DFT results

- CaScGa [P4/nmm], Al substituting for Ga, 1 in 8: HISS (remark: doubtful: the average over energy may be far from the value at the Fermi level itself, and can even change the other way) density of states within about 0.4 eV of the Fermi level 0.349 states/eV per atom
- La5Cu4Zn (110) [P4/mmm], film thickness 5.1 Å: HSEsol calculated band gap 0.0 eV
- Zr6Fe7 [R-3m]: EAM (force field) bulk modulus 177 GPa
- ordered Ga0.75Al0.25As0.875Sb0.125 [Cm]: HSE volume 24 Å³/atom
- Ca2VO3 [C2/m], neutral Ca vacancy, 48-atom cell, from the pure elements: optB88-vdW (remark: doubtful: it includes the strain energy of another functional's geometry) defect formation energy 2.8 eV
- V5Rh4Pd [P4/mmm], Ni(Rh) defect (site 1 of 2), Ni doping level: 12.5%: r²SCAN density of states within about 0.4 eV of the Fermi level 0.986 states/eV per atom
- cubic CaSiO3 perovskite [Pm-3m], Au(Ca) defect, sublattice concentration 1/8: r²SCAN (remark: doubtful: the cell's symmetry or starting geometry may have kept it from a lower structure) mean distance from the doped site to its 12 nearest neighbours 2.572 Å
- SrLaTi2O6 [I-42m], neutral O vacancy (4-fold site), 40-atom cell: r²SCAN density of states within about 0.4 eV of the Fermi level 0.321 states/eV per atom
- Cd6SSe2Te3 [C222]: r²SCAN calculated widest gap near the Fermi level 0.929 eV, calculated gap between filled and empty levels 0.929 eV
- ordered W0.25Mo0.75S0.5Te1.5 [Pm], V(Mo)^{0} defect (site 1 of 3), 24-atom supercell: r2SCAN+D3(BJ) mean outward shift of the defect site's first shell of neighbours 0.038 Å, largest shift of a host atom 0.562 Å
- BaAu2F12 [P-4m2]: r2SCAN+D3(BJ) energy of formation -1.7 eV/atom
- Sc8CoAu5Cu2 [I4/mmm]: PET-OMat-S (machine-learned potential) bulk modulus 97 GPa
- U3H2O10 [P-1]: HSE calculated widest gap near the Fermi level 3.969 eV, calculated gap between filled and empty levels 3.969 eV
- PtPd2Ni5Ge8 [Pm], Ru substituting for Pd (next to 6 Ge, 2 Ni and 2 Pt), 1 in 4: HSE12s density of states within about 0.4 eV of the Fermi level 0.222 states/eV per atom
- Pb4Se3Te [Imm2], Sb substituting for Pb (site 2 of 3), 1 in 16: HSE calculated widest gap near the Fermi level 0.332 eV, calculated gap between filled and empty levels 0.000 eV
- BaCu2GeS4 [P3_121], V(Cu)^{0} defect, 24-atom supercell: r2SCAN+D3(BJ)-ATM (remark: doubtful: the moment doesn't fit the electron count, so bands are partly filled on this k-mesh) net spin moment of the cell 0.750 μB, largest spin moment on one atom 0.137 μB